Calculated properties

C atom in an interstitial position near the boundary between nitrided SiO2 and 4H-SiC polar faces, 5.6 Å into the amorphous SiO2 from interface 1, the Si face, (0001), of 4H-SiC against nitrided SiO2, bonded to 1 O + 1 Si at charge +2, bonded to 1 O + 2 Si at charge -1 by TASK (remark: one site in one model; one charge is only metastable; includes a wider rearrangement of the stack; not converged with the cell's size; the same calculation in HSE06 missed its lab check) -> defect level (+2/+1) above E_V of 4H-SiC -1.05 eV